compound & symmetry & case & theory & remark & result & measured \\
\hline
La3Rh2AgIn3 & P-62m & (10-10) surface, 19.6 Å film & SG4 & - & electronic DOS in a window of about ±0.2 eV centered on the Fermi energy 0.683 states/eV per atom & - \\
Ga2CuTi6 & P-62m & Hf dopant on a Ti site (Hf_Ti) (12-fold site), 1 out of 18 & DFT-r2SCAN & - & lattice parameter a 7.320 angstrom; c-axis lattice parameter 3.153 angstrom; average distance from the dopant site to its 12 nearest neighbors 2.931 angstrom; change in cell volume per atom 1.238 % & - \\
Ti5TaC5 & P-1 & - & DFT-r2SCAN & - & lattice parameter a 4.350 angstrom; unit-cell parameter b 5.331 angstrom; c-axis lattice parameter 6.158 angstrom & - \\
Sn2K2S5 & C2/c & As dopant on a S site (As_S) (site 1 of 3), 1 out of 20 & DFT-HSE06 & doubtful & calculated largest eigenvalue gap in the neighborhood of the Fermi level 1.503 eV & undoped Sn2K2S5 (monoclinic, C2/c): band gap 2.36 eV \\
NbTa2Cr3C6 & P3m1 & P dopant on a C site (P_C) (site 5 of 6), 1 out of 24 & PET-OMat-S (machine-learned potential) & - & energy of substitution 0.1 eV & - \\
chalcopyrite ZnSiP2 & I-42d & Sb dopant on a Zn site (Sb_Zn), 1 out of 10 & DFT-r2SCAN & doubtful & total spin moment per cell 0.408 μB; largest local magnetic moment (spin contribution) 0.062 μB & - \\
MgZr2Al & P4/mmm & - & optB88-vdW & - & electronic DOS in a window of about ±0.4 eV centered on the Fermi energy 0.737 states/eV per atom & - \\
Zn5Zr4Ca & P4/mmm & (1 1 0) surface, t_film = 9.5 Å & r2SCAN+SOC & - & electron work function 3.9 eV & - \\
TlSe-type InGaTe2 & I4/mcm & Sb substituting for In, 1 in 8 & DFT-r2SCAN & doubtful: the cell's symmetry or starting geometry may have kept it from a lower structure & energy of substitution 1.8 eV & - \\
BeNa2GeSe4 & I-4 & Bi dopant on a Ge site (Bi_Ge), 1 out of 4 & DD-r2SCANH & - & calculated largest eigenvalue gap in the neighborhood of the Fermi level 1.285 eV; calculated highest occupied to lowest unoccupied eigenvalue gap 1.172 eV; total spin moment per cell 1 μB; largest local magnetic moment (spin contribution) 0.128 μB & - \\
Ti3SiCN & P-3m1 & neutral vacant C site (Va_C), 48-atom supercell, elemental reference states & DFT-HSE06 & doubtful: it includes the strain energy of another functional's geometry & formation energy 2.5 eV & - \\
Ti2ZrMoSe6S2 & C2 & - & DFT-HSE06 & - & calculated band gap E_g 0.0 eV & - \\